First-principles data

| Compound | Case | Method | Remark | Result |
|---|---|---|---|---|
| bare Cu2O(111) surface | top Cu atom (originally bonded to 1 O) carrying 1 Cl and 1 CO (the surface has 1 H on its O atoms), lateral cell area of 1.24 nm² | r²SCAN+rVV10 | a state may be metastable; its electronic state is in doubt | Bader charge on Cu 0.48 e; total Bader charge on the ligands -0.66 e; outward displacement of the Cu atom 1.96 Å; number of remaining Cu–surface bonds 0 |
| α-quartz SiO2(0001) with 9.7 geminal silanols per nm², after adding 2.8 HF per nm² | one impact of a neutral 25 eV Ar atom, incident along the normal, aimed at a point 0.1 Å from the highest Si atom, on a line that passes 1.57 Å from H 1.6 Å above the top and 1.78 Å from O 1.6 Å above the top, slab at 0 K | r²SCAN+rVV10 on r²SCAN geometries | not checked against measurements; one trajectory, not a mean | post-impact energy of the relaxed slab and all species leaving it, kinetic energy excluded, with respect to the original slab and the isolated projectile 1.42 eV |